crystal; case; method; remark; 0 K thermochemical limit for the reaction [eV]
dipolar dissociation (DD) channel e⁻ + SiCl2(AsH3) → Cl⁻ + [SiCl(AsH3)]⁺ + e⁻ (gas phase); -; B2GP-PLYP-D3(BJ)//ωB97X-D3(BJ); not checked against measurements; 7.18
the gas-phase ion-pair formation e⁻ + GeMe2(OMe)2 → GeMe2(OMe)⁺ + OCH3⁻ + e⁻; -; B2GP-PLYP-D3(BJ)//ωB97X-D3(BJ); not checked against measurements; 8.86
gas-phase dissociative ionization e⁻ + Ru(C6H6)(chd) → Ru(C6H6)⁺ + chd + 2 e⁻; chd: 1,3-cyclohexadiene; B2GP-PLYP-D3(BJ)//ωB97X-D3(BJ); not checked against measurements; 10.39
gas-phase dissociative electron attachment e⁻ + MgCl(OSiMe3) → Mg(OSiMe3) + Cl⁻; -; ωB97M-V//ωB97X-D3(BJ); not checked against measurements; 1.28
gas-phase ion-pair formation e⁻ + SiHMe3 → SiHMe2⁺ + CH3⁻ + e⁻; -; PBE0-D3(BJ)//ωB97X-D3(BJ); not checked against measurements; 10.58
ionizing electron–N(OH) collision yielding OH⁺ + N + 2e in the gas phase; -; B2GP-PLYP-D3(BJ)//ωB97X-D3(BJ); not checked against measurements; 15.91
gas-phase dissociative electron attachment e⁻ + TaMeCl3 → TaCl3 + CH3⁻; -; B2GP-PLYP-D3(BJ)//ωB97X-D3(BJ); "not checked against measurements; a ground state's spin is unsure"; 2.89
the gas-phase ion-pair formation e⁻ + CH2ClI → CHClI⁺ + H⁻ + e⁻; -; ωB97M-V//ωB97X-D3(BJ); not checked against measurements; 11.30